First-principles data

hybrid DFT (HSE06) run on Ba₂SrTa₂O₅N₂ (I4/mmm) finished: calculated band gap = 2.25 eV
r²SCAN+U run on Y₇Cu₁₆MoO₃₂ (C2) finished: calculated band gap = 0.55 eV
DFT (r2SCAN) run on FeCo₂BeSi₂ (Cmmm) finished: calculated band gap = 0.00 eV
r²SCAN+U run on Rb₂Cu₃O₄ (C2/m) finished: calculated band gap = 0.19 eV
DFT (r2SCAN) run on TaMo₃C₄ (P6₃/mmc) finished: calculated band gap = 0.00 eV
hybrid DFT (HSE06) run on Sr₄SiTeSe (Cc) finished: calculated band gap = 1.52 eV
DFT (r2SCAN) run on CaSe (R-3m) finished: calculated band gap = 2.61 eV; vs lab value: CaSe (NaCl type, Fm-3m): band gap 3.85 eV (single crystal, 2 K, indirect, X conduction band to Gamma valence band)
GW (G0W0@r²SCAN) run on Li₂CdTiTe₄ (I-42m), start: r²SCAN finished: calculated band gap = 1.77 eV
DFT (r2SCAN) run on PbSi₂O₅ (Pnma) finished: calculated band gap = 4.16 eV
DFT (r2SCAN) run on GdSn₂₂NbO₄₈ (Cmm2) finished: calculated band gap = 1.98 eV
an optimally tuned hybrid run on orthorhombic BeSiN₂ (Pna2₁) finished: calculated band gap = 7.37 eV
hybrid DFT (HSE06) run on BiAl₂S₄ (P4/nnc) finished: calculated band gap = 3.38 eV